DFT results

We ran SevenNet-0 (machine-learned potential) on tetragonal Sr3PbO4 (I4mm, no. 107) (remark: doubtful: it includes the strain energy of another functional's geometry) and found that its E_f is -2.14 eV per atom.
We ran DFT (PBEsol) on monoclinic La3Tl3S3TeSe2 (Cm, no. 8) and found that its mean electronic dielectric constant ε∞ is 8.072 and its isotropically averaged refractive index n(λ → ∞) is 2.841.